compound  symmetry  theory  remark  result
AsH₃NNaO₃  P6₃, no. 173  r2SCAN shifted to the HSE06 gap  -  static index of refraction (electronic only) 1.63; electronic part of the relative permittivity (εel) 2.65; index of refraction at 589 nm 1.64; Δn (long-wavelength limit) 0.072; birefringence (λ = 589 nm) 0.075; Abbe number (νd) 55
Cl₆Fr₂V  I4/mmm, no. 139  r2SCAN+U+rVV10 shifted to the HSE06 gap  -  static index of refraction (electronic only) 1.87; electronic part of the relative permittivity (εel) 3.51; index of refraction at 589 nm 1.96; Δn (long-wavelength limit) 0.033; birefringence (λ = 589 nm) 0.042; direct absorption edge (α = 1 μm⁻¹) 2.67 eV
Cl₆CsTa  C2/c, no. 15  r2SCAN+rVV10 shifted to the HSE06 gap  -  static index of refraction (electronic only) 1.93; electronic part of the relative permittivity (εel) 3.72; index of refraction at 589 nm 2.00; Δn (long-wavelength limit) 0.011; birefringence (λ = 589 nm) 0.016; Abbe number (νd) 17
Cs₃La₂NpTe₆  C2/m, no. 12  r2SCAN+rVV10 shifted to the HSE06 gap  -  static index of refraction (electronic only) 2.36; electronic part of the relative permittivity (εel) 5.58; index of refraction at 589 nm 2.61; Δn (long-wavelength limit) 0.149; birefringence (λ = 589 nm) 0.313; direct absorption edge (α = 1 μm⁻¹) 2.27 eV
Fr₂I₆LiPm  Fm3̄m, no. 225  r2SCAN+rVV10 shifted to the HSE06 gap  4f levels left out  static index of refraction (electronic only) 1.97; electronic part of the relative permittivity (εel) 3.89; index of refraction at 589 nm 2.05; Abbe number (νd) 18; direct absorption edge (α = 1 μm⁻¹) 4.07 eV; computed E_onset − Eg 0.16 eV
C12H11N3O3  P-1  r2SCAN+rVV10 shifted to the HSE06 gap  -  static index of refraction (electronic only) 1.83; electronic part of the relative permittivity (εel) 3.36; index of refraction at 589 nm 1.91; Δn (long-wavelength limit) 0.496; birefringence (λ = 589 nm) 0.609; Abbe number (νd) 14
half-Heusler PtSbTb  -  r2SCAN shifted to the HSE06 gap  4f levels left out  static index of refraction (electronic only) 3.99; electronic part of the relative permittivity (εel) 16.0; index of refraction at 589 nm 4.88; direct absorption edge (α = 1 μm⁻¹) 0.87 eV; computed E_onset − Eg 0.06 eV; direct absorption edge (α = 10 μm⁻¹) 1.61 eV
CdF₆LiRu  P3̄1c, no. 163  r2SCAN shifted to the HSE06 gap  -  static index of refraction (electronic only) 1.60; electronic part of the relative permittivity (εel) 2.56; index of refraction at 589 nm 1.62; Δn (long-wavelength limit) 0.025; birefringence (λ = 589 nm) 0.025; Abbe number (νd) 39
Ba3Al2N4  C2/c  r2SCAN shifted to the HSE06 gap  -  static index of refraction (electronic only) 2.41; electronic part of the relative permittivity (εel) 5.83; index of refraction at 589 nm 2.61; Δn (long-wavelength limit) 0.115; birefringence (λ = 589 nm) 0.171; direct absorption edge (α = 1 μm⁻¹) 2.50 eV
I₃KTl₂  Immm, no. 71  r2SCAN shifted to the HSE06 gap + SOC  -  static index of refraction (electronic only) 2.21; electronic part of the relative permittivity (εel) 4.87; index of refraction at 589 nm 2.38; Δn (long-wavelength limit) 0.054; birefringence (λ = 589 nm) 0.101; Abbe number (νd) 7.8
CuHoS₂  Pnma, no. 62  r2SCAN shifted to the HSE06 gap  -  static index of refraction (electronic only) 2.59; electronic part of the relative permittivity (εel) 6.68; index of refraction at 589 nm 2.79; Δn (long-wavelength limit) 0.120; birefringence (λ = 589 nm) 0.182; direct absorption edge (α = 1 μm⁻¹) 2.94 eV
Li₂O₆UZr  R3, no. 146  r2SCAN shifted to the HSE06 gap  -  static index of refraction (electronic only) 2.08; electronic part of the relative permittivity (εel) 4.34; index of refraction at 589 nm 2.14; Δn (long-wavelength limit) 0.019; birefringence (λ = 589 nm) 0.021; Abbe number (νd) 26
AlCl₅NP  P1̄, no. 2  r2SCAN+rVV10 shifted to the HSE06 gap  -  static index of refraction (electronic only) 1.67; electronic part of the relative permittivity (εel) 2.78; index of refraction at 589 nm 1.69; Δn (long-wavelength limit) 0.051; birefringence (λ = 589 nm) 0.055; Abbe number (νd) 45
Ba₆O₅Se  C2/m, no. 12  r2SCAN shifted to the HSE06 gap  -  static index of refraction (electronic only) 2.01; electronic part of the relative permittivity (εel) 4.03; index of refraction at 589 nm 2.07; Δn (long-wavelength limit) 0.010; birefringence (λ = 589 nm) 0.013; Abbe number (νd) 19
SrY2Te4  Pnma  r2SCAN+rVV10 shifted to the HSE06 gap  -  static index of refraction (electronic only) 2.76; electronic part of the relative permittivity (εel) 7.60; index of refraction at 589 nm 3.20; Δn (long-wavelength limit) 0.049; birefringence (λ = 589 nm) 0.152; direct absorption edge (α = 1 μm⁻¹) 2.14 eV
CaO₈PuV₂  I4̄m2, no. 119  r2SCAN shifted to the HSE06 gap  -  static index of refraction (electronic only) 2.09; electronic part of the relative permittivity (εel) 4.35; index of refraction at 589 nm 2.16; Δn (long-wavelength limit) 0.183; birefringence (λ = 589 nm) 0.200; Abbe number (νd) 19
CdCu₂S₂Se₂Si  C2, no. 5  r2SCAN shifted to the HSE06 gap  -  static index of refraction (electronic only) 2.62; electronic part of the relative permittivity (εel) 6.85; index of refraction at 589 nm 2.89; Δn (long-wavelength limit) 0.054; birefringence (λ = 589 nm) 0.105; direct absorption edge (α = 1 μm⁻¹) 1.94 eV
LaRbS₄Si  Pnma, no. 62  r2SCAN+rVV10 shifted to the HSE06 gap  -  static index of refraction (electronic only) 2.16; electronic part of the relative permittivity (εel) 4.66; index of refraction at 589 nm 2.24; Δn (long-wavelength limit) 0.061; birefringence (λ = 589 nm) 0.076; Abbe number (νd) 19
KO₉Si₃Ta  P6̄c2, no. 188  r2SCAN shifted to the HSE06 gap  -  static index of refraction (electronic only) 1.65; electronic part of the relative permittivity (εel) 2.71; index of refraction at 589 nm 1.67; Δn (long-wavelength limit) 0.026; birefringence (λ = 589 nm) 0.029; Abbe number (νd) 50
Cl₆MoTl  R3̄m, no. 166  r2SCAN+U+rVV10 shifted to the HSE06 gap  -  static index of refraction (electronic only) 2.42; electronic part of the relative permittivity (εel) 5.84; index of refraction at 589 nm 2.76; Δn (long-wavelength limit) 0.011; birefringence (λ = 589 nm) 0.342; direct absorption edge (α = 1 μm⁻¹) 1.17 eV
C₁₄H₁₉NO₂  P2₁, no. 4  r2SCAN+rVV10 shifted to the HSE06 gap  -  static index of refraction (electronic only) 1.68; electronic part of the relative permittivity (εel) 2.81; index of refraction at 589 nm 1.70; Δn (long-wavelength limit) 0.159; birefringence (λ = 589 nm) 0.184; Abbe number (νd) 36
Cl₄Na₂NpO₂  C2/m, no. 12  r2SCAN shifted to the HSE06 gap  -  static index of refraction (electronic only) 1.70; electronic part of the relative permittivity (εel) 2.89; index of refraction at 589 nm 1.73; Δn (long-wavelength limit) 0.040; birefringence (λ = 589 nm) 0.051; Abbe number (νd) 32
RbAgLaCl5  C2/c  r2SCAN+rVV10 shifted to the HSE06 gap  -  static index of refraction (electronic only) 1.71; electronic part of the relative permittivity (εel) 2.92; index of refraction at 589 nm 1.74; Δn (long-wavelength limit) 0.037; birefringence (λ = 589 nm) 0.042; Abbe number (νd) 35
FrCr3S5  C2/m  r2SCAN shifted to the HSE06 gap  -  static index of refraction (electronic only) 2.79; electronic part of the relative permittivity (εel) 7.79; index of refraction at 589 nm 3.33; Δn (long-wavelength limit) 0.174; birefringence (λ = 589 nm) 0.320; direct absorption edge (α = 1 μm⁻¹) 2.19 eV